Simulation summary

Sb2SSeTe, two-dimensional crystal, bilayer, parallel stacking, Te over Sb by PBEsol+D3(BJ) (remark: doubtful) → CBM depth below vacuum 5.44 eV
SnS2, sheet, two layers, parallel, S over S by r2SCAN+D3(BJ) → CBM depth below vacuum 5.25 eV